Simulation summary

W2S3Se, 2D sheet, uniaxial Δa/a_0 = +2%, with a the shortest lattice vector | PBE (remark: doubtful) | electron affinity: 3.73 eV
rhombohedral CuAlSSe in #160, -0.75% equibiaxial strain in (11-20) | PBE (remark: without LO-TO splitting) | highest optical phonon frequency at Γ: 507 cm-1